Calculated properties

We ran r2SCAN on orthorhombic TiGeO4 (Cmmm, orthorhombic) and found that its distance to the convex hull is 15 meV per atom, its E_coh per atom is 5.88 eV per atom and its crystallographic density Dx is 5.17 g/cm3. We ran r2SCAN on orthorhombic AgPdF5 (Immm, orthorhombic) and found that its Ag 4d PDOS at EF (states/eV/Ag atom) is 0.74, its Pd 4d PDOS at EF (states/eV/Pd atom) is 0.43 and its F 2p PDOS at EF (states/eV/F atom) is 0.096. We ran r2SCAN on orthorhombic Y4AsP3 (Cmmm, orthorhombic) and found that its worst-axis resistivity scaling figure of merit ρ0 × λ is 125 ×10⁻¹⁶ Ω m². When orthorhombic CsBeCrS3 (Cmcm, orthorhombic) is calculated with r2SCAN, the nearest-neighbour Be–S distance is 2.08 Å, the nearest-neighbour Cr–S distance is 2.44 Å and the nearest-neighbour Cs–S distance is 3.48 Å. We ran r2SCAN on tetragonal Pt9InSb2 (P4/mmm, tetragonal) and found that its free-carrier plasma frequency is 2.58 eV, its vF,rms is 3.62 ×10⁵ m/s, its ρ0 × λ is 29.6 ×10⁻¹⁶ Ω m², its smallest intraband plasma frequency is 2.05 eV, its plasma frequency along the direction where it is highest is 2.81 eV and its ρ × λ (best axis) is 25.9 ×10⁻¹⁶ Ω m². When triclinic BaBiNpO2 (P1, triclinic) is calculated with r²SCAN+rVV10, the nearest-neighbour Np–O distance is 2.15 Å, the nearest-neighbour Ba–O distance is 2.64 Å and the shortest Bi–Bi distance is 3.02 Å. We ran r2SCAN on orthorhombic Zr3PN6 (Cmc2_1, orthorhombic) and found that its mean Zr Bader volume is 10.6 Å^3, its mean P Bader volume is 3.6 Å^3 and its mean N Bader volume is 13.4 Å^3. We ran r2SCAN on orthorhombic ScMgPt (Pnma, orthorhombic) and found that its formation enthalpy is -1.0 eV per atom.